[DFT-r2SCAN] Nb3Ta2Zr (P4/mmm, tetragonal): density of states at the Fermi energy including spin-orbit interaction = 1.55 per eV per atom, SOC-corrected cohesive energy = 6.56 eV/atom
[r2SCAN+rVV10] PuRbTe2 (R-3m, rhombohedral): Pu-site μ_spin magnitude (incl. SOC) = 4.79 μ_B, total spin moment (SOC included) = 4.86 μB per formula unit
[DFT-HSE06] C12H10Cl2HgN2O4 (P-1): calculated VBM–CBM gap = 3.36 eV
[r2SCAN+rVV10] Rb4AsH (C2/c, monoclinic): electron effective mass = 0.74 m0